| Compound | Space group | Case | Theory | Average lattice thermal conductivity without isotope scattering at 300 K from the Boltzmann transport equation using HSE06 [W/(m·K)] | Fraction of the scattering of heat-carrying phonons arising from four-phonon (4ph) processes in an HSE06 Boltzmann transport calculation at 300 K [%] | Phonon mean free path at 50% cumulative lattice thermal conductivity at 300 K (BTE, HSE06) [nm] |
|---|---|---|---|---|---|---|
| Zr2O3S | Pcca | temperature: 300 | DFT-HSE06 | 4.26 | 7.1 | 5.4 |